Calculated properties

[r²SCAN+rVV10] (102)-oriented ordered BeSn0.5Si0.5As2 surface (space group I-4): specific surface energy = 1.1 J/m^2
[r²SCAN+rVV10] chrome carbide (Cr3C2) (space group Cmcm), (011)-oriented surface: specific surface energy = 2.3 J/m^2
[r²SCAN+rVV10] (122)-oriented ordered Mg0.5Zn0.5Se surface (space group Pmn21): specific surface energy = 0.6 J/m^2
[LDA] (010)-oriented TiSi2-type titanium digermanide surface: specific surface energy = 1.6 J/m^2
[r²SCAN] Mn5Fe2 (space group C2/c), (010) surface: specific surface energy = 2.0 J/m^2
[r²SCAN+rVV10] La3AuO (space group Pm-3m), (110) surface (remark: perhaps lowered by a distortion): specific surface energy = 0.9 J/m^2
[r²SCAN+rVV10] BaTl2Sb (barium thallium antimonide) (space group P4/mmm), (112)-oriented surface: specific surface energy = 0.4 J/m^2
[r²SCAN+rVV10] CuAlTeS (space group I212121), (011) surface: specific surface energy = 0.6 J/m^2
[r²SCAN] (100)-oriented ordered ZnSe0.2S0.8 surface (space group I-4m2): specific surface energy = 0.5 J/m^2
[r²SCAN] RaZrO3 (radium zirconium oxide) (space group Pm-3m), (100)-oriented surface: specific surface energy = 1.1 J/m^2
[r²SCAN] (11-20)-oriented intermetallic NiRh3Cd2 surface (space group R-3m), non-spin-polarized: specific surface energy = 1.6 J/m^2
[GGA-PBEsol] AlB2-type TaB2 (space group P6/mmm), (10-11) surface: specific surface energy = 1.9 J/m^2
[r²SCAN] (31-2)-oriented intermetallic Fe2Pt5 surface (space group C2/c): specific surface energy = 1.8 J/m^2
[r²SCAN] (100)-oriented Ag8CaGa8Mg15Te32 surface (space group I-4): specific surface energy = 0.9 J/m^2
[r²SCAN] (112)-oriented tetragonal pentatungsten trisilicide surface: specific surface energy = 2.1 J/m^2
[r²SCAN+rVV10] (10-11)-oriented beta-magnesium arsenide surface: specific surface energy = 0.7 J/m^2
[r²SCAN+U+rVV10] SnVO4 (tin vanadium oxide) (space group I41md), (100)-oriented surface: specific surface energy = 1.0 J/m^2
[r²SCAN] (211)-oriented intermetallic La3Au3Bi4 surface (space group I-43d): specific surface energy = 0.8 J/m^2
[r²SCAN+rVV10] (21-30)-oriented intermetallic Nb2PtAl3 surface (space group P63/mmc): specific surface energy = 2.5 J/m^2
[LDA] Nb3AlC2 (niobium aluminum carbide) (space group P63/mmc), (0001)-oriented surface: specific surface energy = 2.5 J/m^2
[r²SCAN+rVV10] Ta3NbSe2 (space group P4mm), (001) surface: specific surface energy = 0.3 J/m^2
[r²SCAN+rVV10] (10-10)-oriented hcp scandium surface (space group P63/mmc): specific surface energy = 1.4 J/m^2
[r²SCAN] NbReSi (niobium rhenium silicide) (space group Pnma), (210)-oriented surface: specific surface energy = 1.9 J/m^2
[r²SCAN+rVV10] (320)-oriented ordered Mg0.5Zn0.5S surface (space group Pna21): specific surface energy = 0.7 J/m^2
[r²SCAN] MnNi4Zn3 (space group I4/mmm), (312) surface: specific surface energy = 2.0 J/m^2
[r²SCAN] (101)-oriented intermetallic Sm2Pd5Cu5 surface (space group Cmmm): specific surface energy = 1.4 J/m^2
[r²SCAN+rVV10] (211)-oriented F48Mo7Te surface (space group Im-3m): specific surface energy = 0.0 J/m^2
[r²SCAN] (01-15)-oriented intermetallic PrNi3 surface (space group R-3m): specific surface energy = 1.4 J/m^2
[r²SCAN] ZrZnGe2 (space group P4/nmm), (111) surface: specific surface energy = 1.2 J/m^2
[r²SCAN] Mg5ZnO6 (space group C2/m), (131) surface: specific surface energy = 1.1 J/m^2
[r²SCAN+rVV10] ZnHfN2 (zinc hafnium nitride) (space group Pna21), (320)-oriented surface (remark: may be polar): specific surface energy = 2.2 J/m^2
[RPBE] (001)-oriented intermetallic CsZnTl4 surface (space group Immm): specific surface energy = 0.1 J/m^2